Calculated properties

formula  space group  system  method  result  lab value
La4Ru2MnFeSi4  I-42m  -  WC  total magnetic moment per atom 0.2 μ_B/atom  -
rutile VO2  P42/mnm, No. 136  (100) surface plane, 6.8 Å film  PBEsol  workfunction 5.7 eV  VO2 (P21/c): work function 4.81 eV
NbC  P63/mmc, No. 194  neutral interstitial O (O_i), 36-atom cell  r2SCAN  density of electronic states g(E) within roughly 0.4 eV on either side of the Fermi level 0.365 states/eV per atom  -
GaAlNAs  P3m1  (11-20) surface, 7.2 Å film  r2SCAN  electron affinity χ 4.4 eV  -